Computed values

Sr3Fe2MoO9 (space group #12) | r²SCAN+U | crystallographic density D_x 5.56 g/cc
BaSr2O (space group #227) | r²SCAN+rVV10 | crystallographic density D_x 3.18 g/cc